Calculated properties

Q: What does B3LYP-D3(BJ) give for HF with added CF₃CO₂H (15000 Pa, 265 °C) (remark: the pressure is the additive's, beside 1,000 Pa of HF)?
A: The energy of the additive-mediated transition state on the oxide surface is 0.26 eV.